Task: estimate the HISS result for the vacancy-vacancy pair (V_O–V_O) in ordered Hf0.5Zr0.5O2 (Pc, no. 7) (O sites coordinated by 2 Hf + 1 Zr (mean bond 2.11 Å) and by 2 Hf + 2 Zr (mean bond 2.19 Å), magnetic moment 0 μB for q = -2 and 1 μB for q = -3) (remark: one charge is never the lowest (negative U); the host also self-traps holes; such values missed their lab check).
Answer: Eem^vert (h⁺ capture, initial q = -3) 5.18 eV

Task: estimate the r2SCAN result for an O atom (bonded to 3 In; 3.57 Å from the defect) at an O vacancy holding one H (charge +1; as H on metal; the missing O was bonded to 2 In and 1 Ga; nearest metals In at 1.8 Å, In at 2.2 Å, Ga at 2.8 Å, In at 3.2 Å and In at 3.6 Å) in amorphous In-Ga-Zn oxide (In:Ga:Zn = 10:1:1) (remark: not checked against measurements; a learned potential made the glass; without the cell's charged background, about 0.2 eV higher per unit of positive charge; with the core hole its sign may differ).
Answer: initial-state ΔBE(O 1s) vs. the O mean in the defect-free film -0.06 eV and ΔEB(O 1s, initial state) with respect to the same site in the defect-free cell 0.07 eV

Task: estimate the optB88-vdW//rev-vdW-DF2 result for the reaction C6H6* → cyclo[CCHCHCHCHCH]* + H* on Si-terminated Mo5Si3(110) (remark: not checked against measurements).
Answer: ΔE of reaction with adsorbates at infinite separation -0.43 eV

Task: estimate the HSE06 on r²SCAN geometries result for an O atom (bonded to 3 In and 1 Zn; 2.67 Å from the defect) at an O vacancy holding two H (charge +2; as one H on metal and a hydroxyl; the missing O was bonded to 3 In and 1 Zn; nearest metals In at 2.1 Å, In at 2.1 Å, Zn at 2.5 Å, In at 2.6 Å and Zn at 3.2 Å) in amorphous In-Ga-Zn oxide (In:Ga:Zn = 2:1:3) (remark: such values missed their lab check; a learned potential made the glass; the sign means little, as η is near 1).
Answer: ¹⁷O QCC (C_Q) 2.98 MHz

Q: What does ωB97X-D3(BJ) give for gaseous Nb(iPr)Cl4 (name: tetrachloro(isopropyl)niobium)?
A: The vibrational zero-point energy is 2.703 eV.

Q: What does PBEsol ΔSCF on HSE06 geometries give for an O atom (bonded to 3 Si at 1.73 to 1.89 Å; 5.3 Å from the defect's centre; 2.9 Å into the amorphous SiO2 from the interface) at an O vacancy (charge +2; 3.4 Å into the amorphous SiO2 from the interface) in a stack of monoclinic HfO2(001) on amorphous SiO2 (remark: atoms' shifts narrowly missed their lab check; one small model of the interface; atoms move off their sites; includes this model's interface dipole)?
A: The EB(O 1s) − mean EB(O 1s, interior of defect-free monoclinic HfO2) is 4.13 eV, the initial-state term of ΔEB(O 1s) relative to the mean EB inside defect-free monoclinic HfO2 is 3.04 eV and the final-state binding-energy shift ΔE_final of O 1s w.r.t. the interior average of pristine monoclinic-phase HfO2 is 1.09 eV.

Task: estimate the DLPNO-CCSD(T)/CBS//B3LYP-D4 plus ωB97M-V/SMD solvation result for the aqueous cleavage of the Si-N bond of Si(NH2)3-NH2 (a cluster model of silicon nitride) by F⁻ (1 further explicit water, etchant at 1 mol/L, associative path) (remark: this method missed its lab check; with so few waters the barrier may be far off; ωB97M-V's Si-N barriers are far below those from measured etch rates).
Answer: overall free-energy barrier ΔG‡ (25 °C, largest climb from the reactants or any earlier minimum) 54.7 kJ mol⁻¹ and log10 k (Eyring, per bond, k in s⁻¹, 25 °C, 1 M etchant) 3.2

Task: estimate the HSE06 on r²SCAN geometries result for an O atom (bonded to 3 In and 1 Ga; 3.10 Å from the defect) at interstitial H (charge -1; as a hydroxyl; nearest metals Ga at 2.4 Å, In at 2.5 Å, In at 2.7 Å, In at 2.9 Å and In at 3.0 Å) in amorphous In-Ga oxide (In:Ga = 2:1) (remark: such values missed their lab check; a learned potential made the glass; the structure isn't a minimum in HSE06; it may ionize in a larger cell; metals trap two of the electrons, and in HSE06 such forms are almost never as stable as charge +1).
Answer: ¹⁷O QCC (C_Q) 1.92 MHz

Q: What does LAK + Landauer transport give for Ti at the Σ27 (115)[1-10] symmetric tilt grain boundary in fcc Cu (substituting for Cu, 3.01 solute atoms per nm²) (remark: the same calculation in r2SCAN missed its lab check on pure metals' clean boundaries; may depend on the cell's size; may not be converged)?
A: The change in specific resistance relative to the clean grain boundary is 0.253 fΩ m², the resistance-area product is 0.377 fΩ m², the mean electron reflection probability is 29.8 % and the G/A (Landauer) is 0.7905 ×10¹⁵ S/m².

Q: What does transition-state theory on HSE06-D3(BJ)//r²SCAN+rVV10 with a ωB97M-V cluster correction give for the etch step (*Ge)(*Si)GeCl2 + Cl(g) → (*Si)GeCl3 + *Ge• (Cl• breaking the Ge-Ge back bond; once the site has reacted with 1 Cl2) on Si0.5Ge0.5(100)-(2×1), with one Cl on each dimer atom (at a site where one Ge atom starts bonded to Cl at 2.18, Cl at 2.27, Si at 2.44, Ge at 2.53 Å, 1.22 nm² cell) (remark: r2SCAN+rVV10 missed its lab check on barriers; includes the strain of a crowded layer; one random arrangement of the alloy; semilocal DFT tends to lower or remove radicals' barriers; the saddle may be that of another motion; without the halogen atom's spin-orbit coupling)?
A: The log10 of the rate per vacant site in s⁻¹ for barrier crossing from the gas phase, 1 Torr and 600 °C is 4.7.

Q: What does HSE06 give for scandium on the zinc site (Sc_Zn) in zinc-blende ZnS (F-43m, no. 216) (remark: this method missed its lab check on levels)?
A: The zero-phonon energy for hole capture at a centre of charge 0 is 3.05 eV, the structural relaxation energy after a defect of charge 0 captures a hole is 0.32 eV, the mean phonon energy Eph for capture of a hole by the 0 charge state is 37 meV, the Huang–Rhys factor (lower bound) for hole capture in the 0 charge state is 8.6, the classical activation energy for non-radiative capture of a hole by the defect with charge 0 is 5.84 eV and the peak emission energy Eem for hole capture at charge 0 (if radiative) is 2.73 eV.

Q: What does r2SCAN give for N bound to the Al vacancy in Ti2AlC (P63/mmc, no. 194) (N with 2 Al and 2 Ti neighbors, incl. Al vacancy formation, μ_N from NH3 with H2 as product, μ_Al from pure Al) (remark: not checked against measurements)?
A: The dissolution energy neglecting zero-point vibrations is 2.46 eV and the E_sol (with ZPE) is 2.02 eV.